GGA-PBE gives MgCu2SnSe4 (100) (C2/m) (6.3 Å film) a surface energy of 0.3 J/m².
GGA-PBEsol gives As_Ge (site 4 of 4) in GeSi2 (Cm) (1 in 12) (remark: doubtful: it includes the strain energy of another functional's geometry) a substitution energy of 0.4 eV.
r²SCAN gives Sc_Al (site 1 of 2) in AlBN2 (P3m1) (under -2% of biaxial strain in the (0001) plane (on the ordered crystal's own axes), 1 in 8) (remark: doubtful: it includes the strain energy of another functional's geometry) a substitution energy of 2.1 eV.
LDA predicts that RuSeTe (100) (Pmn2_1) (5.9 Å film) (remark: doubtful: it includes the strain energy of another functional's geometry) has a surface energy of 1.5 J/m².
HSE06 predicts that beta-Ge3N4 (P63/m) has a calculated band gap of 3.5 eV.
HSE03 predicts that the (110) surface of YScN2 (P4/mmm) (9.5 Å film) has a calculated band gap of 0.9 eV.
GGA-PBE gives Sb_Si in TiSnSi2O8 (Immm) (1 in 6) a lattice constant a of 5.892 Å, a lattice constant b of 6.396 Å, a lattice constant c of 6.496 Å, a mean distance from the doped site to its 6 nearest neighbours of 2.028 Å and a change in volume per atom of 3.880 %.
PBEsol+D3(BJ) predicts that MgCdZn2O4 (P3m1) has a mean electron effective mass of 0.16 electron masses.
GGA-PBE gives Hf3CN2 (10-10) (P-3m1) (5.5 Å film) a density of states within about 0.2 eV of the Fermi level of 0.492 states/eV per atom.
GGA-PBEsol predicts that neutral V_Al in W2AlN (P6_3/mmc) (32-atom cell, from the pure elements) has a formation energy of 1.9 eV.
GGA-PBEsol gives 2H-LiNbS2 (11-20) (6.7 Å film) (remark: doubtful: the gap is so narrow that the bands may be crossed or inverted) a calculated band gap of 0.1 eV.
GFN1-xTB (tight binding) predicts that Ge3C (P-4m2) has a transverse speed of sound in a polycrystal of 2.993 km/s and an elastic Debye temperature of 377.3 K.
GGA-PBEsol predicts that ZnGa2O4 spinel has a volume of 10 Å³ per atom.
vdW-DF-cx predicts that Hf2TiVN4 (Cmmm) (remark: doubtful: it includes the strain energy of another functional's geometry) has a formation energy of -1.9 eV per atom.
GGA-PBEsol predicts that Ca2AsCl (P3m1) (remark: doubtful) has a hole mass (harmonic mean over directions) of 0.992 m_e.
rev-vdW-DF2 gives RuCoNiGe6 (110) (Imm2) (13.1 Å film) a density of states within about 0.2 eV of the Fermi level of 0.491 states/eV per atom.
r²SCAN predicts that GaAlP2 (R3m) (remark: doubtful: it includes the strain energy of another functional's geometry) has a formation energy of -0.6 eV per atom.
r2SCAN+D3(BJ)-ATM+SOC predicts that the (010) surface of HfTiSi2 (Pmc21) (10.3 Å film) has a work function of 4.0 eV.
PET-OMat-S (machine-learned potential) predicts that NbW7C8 (Fm-3m) has a volume of 11 Å³ per atom.
PET-OMat-S (machine-learned potential) predicts that Cd substituting for Bi in Laves phase CsBi2 (Fd-3m) (1 in 16) has a substitution energy of 0.3 eV.
MACE-MPA-0 (machine-learned potential) predicts that Al_Ga (6-fold site) in Ru3Ga4 (P-1) (under -0.5% of biaxial strain in the (100) plane, 1 in 20) has a substitution energy of -0.2 eV.
revPBE predicts that Pt2GeSi (100) (Pmma) (5.0 Å film) has a calculated band gap of 0.0 eV.
GGA-PBEsol gives a neutral O vacancy (site 5 of 6) in MgZn2O3 (P3m1) (36-atom cell) a mean outward shift of the defect site's first shell of neighbours of -0.144 Å and a largest shift of a host atom of 0.205 Å.
LDA predicts that Ca_Ba in BaMnGe (P4/nmm) (25% Ca) has a lattice constant a of 3.909 Å, a lattice constant c of 9.361 Å, a mean distance from the doped site to its 4 nearest neighbours of 2.993 Å and a change in volume per atom of -8.019 %.